## AlBiO3 [Pcca]
r2SCAN shifted to the HSE06 gap results
RI at 589 nm (along a): 2.17
n_b(589 nm): 2.13
refractive index at 589 nm for light polarized along c: 2.10

## Br7IZr3 [P3m1]
r2SCAN+rVV10 results
Zr 4d orbital occupancy per atom: 2.8
I 5p orbital occupancy per atom: 5.0
band center ε_5p − E_VBM of occupied I states: -3.72 eV
Br 4p orbital occupancy per atom: 5.3
band center ε_4p − E_VBM of occupied Br states: -3.75 eV

## CoGaMnTi [F-43m]
r²SCAN results
volume magnetization μ_0M: 0.96 T
DOS spin polarization at E_F: -30 %

## In5Sn [R32]
r²SCAN results
resistivity–mean free path product along the worst axis: 9.34 ×10⁻¹⁶ Ω m²

## CaMgO7Si2Sr [P2_1]
r2SCAN shifted to the HSE06 gap results
energy at which direct absorption first reaches 1 per micrometre: 6.88 eV
computed excess of the optical onset over the energy gap: 0.57 eV
energy at which direct absorption first reaches 10 per micrometre: 7.55 eV
α_dir(589 nm): 0.00 per μm
ideal solar cell efficiency for a 0.5 μm thick absorber with direct absorption only: 0.0 %

## Co17LaY [R3m]
r²SCAN results
mean atoms-in-molecules (AIM) basin volume for La: 18.9 Å^3
mean atoms-in-molecules (AIM) basin volume for Y: 14.2 Å^3
mean atoms-in-molecules (AIM) basin volume for Co: 12.4 Å^3

## C14H12BrNO2 [Pc]
r2SCAN+rVV10 results
H–O nearest-neighbor distance: 1.01 Å
C–H nearest-neighbor distance: 1.08 Å
C–N nearest-neighbor distance: 1.30 Å
C–O nearest-neighbor distance: 1.34 Å
C–C nearest-neighbor distance: 1.38 Å
C–Br nearest-neighbor distance: 1.91 Å

## Mg8Ni2Pt [C2/m]
r²SCAN results
absorption cross section per unit volume of a small sphere in water from 400 to 700 nm: 15 μm²/μm³
absorption cross section per unit volume of a small sphere in water from 700 to 1350 nm: 4.3 μm²/μm³

## Ag2Au5Zn5 [C2/m]
r²SCAN results
Ag 4d orbital occupancy per atom: 9.9
occupied Ag 4d band centre relative to E_F: -5.12 eV
Au 5d orbital occupancy per atom: 9.8
occupied Au 5d band centre relative to E_F: -4.95 eV
Zn 3d orbital occupancy per atom: 10
occupied Zn 3d band centre relative to E_F: -7.80 eV

## Al3PdSi2Sr3 [P-62m]
r²SCAN results
remark: metallic, and in good metals electrons carry most of the heat
ratio of bulk to shear moduli (K/G): 1.58
longitudinal acoustic velocity: 5.21 km/s
sound velocity v_T (shear mode): 3.05 km/s
Debye-averaged speed of sound: 3.38 km/s
Debye characteristic temperature: 356 K
amorphous limit of the lattice thermal conductivity: 0.79 W/(m·K)

## As2BaEuMg [Cmc2_1]
HSE results
computed band gap: 0.6 eV

## KAgBaCl4 [P21/m]
r2SCAN+rVV10 results
ΔE_f: -2.1 eV/atom

## Hf3Zr3MnSb2 [P-62m]
r²SCAN results
Mn-projected spin moment magnitude from a calculation with spin-orbit coupling: 2.82 μB

## Y6MgTe8 [Fm-3m]
r2SCAN+rVV10 results
imaginary part of the interband dielectric function at 3 eV: 5.2
imaginary part of the interband dielectric function at 5 eV: 8.4

## Ca2Zn5Al3 [P-4m2]
r²SCAN results
ΔE_f: -0.2 eV/atom

## LaZn3Si2 [C2/m]
r²SCAN results
intensity reflection coefficient at 450 nm: 54 %
intensity reflection coefficient at 550 nm: 55 %
intensity reflection coefficient at 633 nm: 58 %
intensity reflection coefficient at 650 nm: 58 %

## CdCu2SSnTe3 [Cm]
r2SCAN+rVV10 shifted to the HSE06 gap results
n(589 nm) at 12° from c: 2.96
589 nm refractive index along an indicatrix axis inclined at 47° to a: 3.14
n_b(589 nm): 3.11

## BaCl2EuH2O2 [P3m1]
r²SCAN results
volume magnetization μ_0M: 0.51 T

## CrMo6V2 [P-3m1]
r²SCAN results
B_0: 255 GPa

## Al3C4Zr2 [P6_3/mmc]
r²SCAN results
elastic constant C11: 425 GPa
elastic constant C12: 115 GPa
elastic constant C13: 91.9 GPa
elastic constant C33: 368 GPa
elastic constant C44: 176 GPa

## SrNp2N4 [I41/amd]
HSE results
computed lowest direct bandgap: 2.39 eV

## MgAu4Zn2Ga [R-3m]
r²SCAN results
CIELAB lightness L*: 90
CIELAB red-green coordinate a*: 0.00
yellowness (b*): -3
C* value in CIELAB color space: 3

## barium zinc orthosilicate [P6_3]
r2SCAN shifted to the HSE06 gap results
static refractive index n(0): 1.70
high-frequency relative permittivity: 2.89
refractive index n (λ = 589 nm): 1.72
long-wavelength refractive-index anisotropy: 0.014
birefringence value (Δn) at λ = 589 nm: 0.015
Abbe coefficient: 57

## PbPd2Tb2 [P4/mbm]
r²SCAN results
elastic constant C11: 136 GPa
elastic constant C12: 69.3 GPa
elastic constant C13: 72.1 GPa
elastic constant C33: 122 GPa
elastic constant C44: 34.5 GPa
elastic constant C66: 34.0 GPa